Formula	System	Method	Remark	Initial-state In 1s core-level shift (CLS) from the mean In binding energy in the defect-free film [eV]	Initial-state ΔBE(In 1s) vs. the same atom without the defect [eV]
amorphous InGaZnO4 (cooled at 270 K/ps)	In atom (bonded to 6 O; 3.50 Å from the defect) at an O vacancy (charge 0; the missing O was bonded to 1 In, 2 Ga and 1 Zn; nearest metals Ga at 1.5 Å, Zn at 1.7 Å, Ga at 2.4 Å, In at 2.5 Å and In at 3.5 Å)	r²SCAN	not checked against measurements; a learned potential made the glass; with the core hole its sign may differ	0.18	-0.02
amorphous In-Zn oxide (In:Zn = 2:1)	In atom (bonded to 6 O; 2.26 Å from the defect) at an O vacancy holding one H (charge +1; as H on metal; the missing O was bonded to 3 In and 1 Zn; nearest metals Zn at 2.2 Å, In at 2.2 Å, In at 2.3 Å, In at 2.3 Å and Zn at 3.4 Å)	r²SCAN	not checked against measurements; a learned potential made the glass; without the cell's charged background, about 0.2 eV higher per unit of positive charge; with the core hole its sign may differ	-0.10	-0.07